At the PW91 level, ordered Nb3Al0.5In0.5 in Pm-3 shows a density of states within about 0.4 eV of the Fermi level of 1.287 states/eV per atom.